DFT-r2SCAN predicts that the ordered In0.25Ga0.25Al0.5P0.5Sb0.5 (010) surface in Cm (10.4 Å slab) has a mean nearest-neighbour distance of 2.459 Å, a film thickness measured between the outermost atomic centers of 9.363 Å and a minimum distance between any two atoms of 2.307 Å.

DFT-PBEsol predicts that a film with its surfaces parallel to the (11-20) planes of Ge4C (thickness ≈ 7 Å, indexed as {110} in the underlying cubic cell, Sn substituted for the outermost Ge) has a mean nearest-neighbour distance of 2.188 Å, a z_max − z_min of the atomic positions of 7.324 Å and a minimum distance d_min from a substitution site to any atom in the rest of the slab of 2.664 Å.

DFT-PBEsol gives the CuMn4O8 (100) surface in C2/m (11.3 Å slab) a mean nearest-neighbour distance of 1.859 Å, a film thickness measured between the outermost atomic centers of 10.38 Å and a minimum distance between any two atoms of 1.793 Å.

DFT-r2SCAN predicts that the Nb2Te3 (010) surface in P21/m (5.4 Å slab) has a mean nearest-neighbour distance of 2.698 Å, a film thickness measured between the outermost atomic centers of 4.734 Å and a minimum distance between any two atoms of 2.560 Å.